First-principles data

r2SCAN predicts that Cu2CdHfSe2Te2 (Fmm2) (-0.5% biaxial strain in the (001) plane) has a d$_{max}$ from Hf to its first coordination shell of 2.737 Å and a strain along the (001) plane normal of 0.661 %. r2SCAN predicts that hafnium(IV) oxide (HfO$_{2}$) (#29) (uniaxial strain ∥ [010]: -3%) has a d$_{max}$ from Hf to its first coordination shell of 2.233 Å and an average lateral strain of 0.865 %. PBEsol predicts that Hf2N2S (Immm) (-3.6% uniaxial strain along [010]) has a d$_{max}$ from Hf to its first coordination shell of 2.124 Å and an average lateral strain of 1.160 %. r2SCAN gives hafnium zirconate (HfZrO$_{4}$) (#65) (under 12 GPa) a d$_{max}$ from Hf to its first coordination shell of 2.062 Å and a (V − V$_{0}$)/V$_{0}$ of -4.777 %.